At the DFT (PBE) level, AgCl3 in P-3m1 shows a magnetic moment of 0.00 Bohr magnetons per atom.
At the r2SCAN+rVV10 level, Cr$_{2}$S$_{2}$ICl in Pmm2 (remark: the magnetic order is undecided) shows a magnetic moment of 1.00 Bohr magnetons per atom.
According to r2SCAN meta-GGA, HfCr$_{2}$ in P6$_{3}$/mmc has a magnetic moment of 0.04 Bohr magnetons per atom.
At the r2SCAN meta-GGA level, MgCo$_{2}$Ni$_{2}$Ga$_{3}$ in P4/nmm shows a magnetic moment of 0.00 Bohr magnetons per atom.
At the r2SCAN meta-GGA level, K3Mg2F7 in I4/mmm shows a magnetic moment of 0.00 Bohr magnetons per atom.
According to r2SCAN meta-GGA, Ra$_{2}$BaWO$_{6}$ in Fm$\bar{3}$m has a magnetic moment of 0.00 Bohr magnetons per atom.
At the DFT (PBE) level, HoScO3 in Pnma (remark: 4f moments left out) shows a magnetic moment of 0.00 Bohr magnetons per atom.
According to DFT (PBE), IrSe2 in Pa-3 has a magnetic moment of 0.00 Bohr magnetons per atom.
According to r2SCAN meta-GGA, Ba2CoAs2 in C2/m has a magnetic moment of 0.00 Bohr magnetons per atom.
According to r2SCAN meta-GGA, GaPaCl6 in R3 has a magnetic moment of 0.00 Bohr magnetons per atom.
At the r2SCAN+rVV10 level, barium tetrathiophosphate (Ba$_{3}$P$_{2}$S$_{8}$) in C2/c shows a magnetic moment of 0.00 Bohr magnetons per atom.
According to r2SCAN meta-GGA, Sc$_{2}$CuGa$_{3}$ in Pmm2 has a magnetic moment of 0.00 Bohr magnetons per atom.
At the r2SCAN meta-GGA level, LiCo$_{2}$BS$_{4}$ in Pmn2$_{1}$ shows a magnetic moment of 0.00 Bohr magnetons per atom.
At the r2SCAN meta-GGA level, La$_{2}$MoO$_{6}$ in P$\bar{6}$2m shows a magnetic moment of 0.00 Bohr magnetons per atom.
According to DFT (PBE), CaHf(BO$_{3}$)$_{2}$ in Pmn2$_{1}$ has a magnetic moment of 0.00 Bohr magnetons per atom.
According to r2SCAN+rVV10, YScH$_{2}$Br$_{4}$ in Pm has a magnetic moment of 0.00 Bohr magnetons per atom.
According to r2SCAN+rVV10, FrCsTe in F$\bar{4}$3m has a magnetic moment of 0.00 Bohr magnetons per atom.
At the r2SCAN+rVV10 level, Ba$_{2}$SbBSe$_{5}$ in P$\bar{1}$ shows a magnetic moment of 0.00 Bohr magnetons per atom.
At the r2SCAN meta-GGA level, GdTi3(BO3)4 in R32 shows a magnetic moment of 0.20 Bohr magnetons per atom.
According to r2SCAN meta-GGA, Co4Be3 in R-3 has a magnetic moment of 0.54 Bohr magnetons per atom.
According to r2SCAN meta-GGA, CeYB$_{8}$ in Cmmm (remark: the magnetic order is undecided) has a magnetic moment of 0.00 Bohr magnetons per atom.
At the r2SCAN+rVV10 level, SrIrP in P$\bar{6}$m2 shows a magnetic moment of 0.00 Bohr magnetons per atom.
According to optB86b-vdW, HgGaI$_{4}$ in P$\bar{1}$ has a magnetic moment of 0.00 Bohr magnetons per atom.
According to r2SCAN meta-GGA, LaMgZn2 in Fm-3m has a magnetic moment of 0.00 Bohr magnetons per atom.